finite-field PBEsol run on α-cristobalite SiO2(101) with 4.9 single silanols per nm², those unreacted O-H bonds that were held in place (1 per cell) around the step O-HfCl3* + Me2NNH2 → O-HfCl2(NHNMe2)* + HCl (earlier: HfCl4 binds at O-H and loses Cl as HCl), 1.6 nm² cell (remark: not checked against measurements; the product may have lower forms; each bond is taken as a local mode) finished: total IR intensity of their stretching modes after the reaction step (electric field normal to the surface) = 160 km/mol